| Crystal | Symmetry | Theory | Magnetic moment per atom [μB/atom] |
|---|---|---|---|
| BiAsTe2S | R3m | rev-vdW-DF2 | 0.00 |
| Zn(OH)2·H2O | Cc, no. 9 | r2SCAN | 0.00 |